Calculated properties

Compound; Symmetry; System; Functional; Ionization potential [eV]
monoclinic AuBiO2; P2_1/m; (010) surface plane, 10.9 Å film; r²SCAN+D3(BJ); 5.1
cubic Rb2PtH6; Fm-3m; (110) surface plane, 6.0 Å film; TPSS; 5.5
SrPdTe; P-6m2; (11-20) surface, 4.6 Å film; r²SCAN+SOC; 4.0
rhombohedral ThNF (thorium nitride fluoride); R-3m; (10-10) surface plane, 5.7 Å film; r²SCAN; 3.8